With PET-OMat-S (machine-learned potential), we obtain for Pd₂Sn₃ (P6₃/mmc) an elastic stiffness coefficient c44 of 34.77 GPa, a VRH Poisson's ratio of 0.379, a polycrystalline longitudinal sound velocity of 3.628 km s⁻¹, an isotropic aggregate VS of 1.602 km s⁻¹ and an elastic Debye temperature θD of 191.6 K.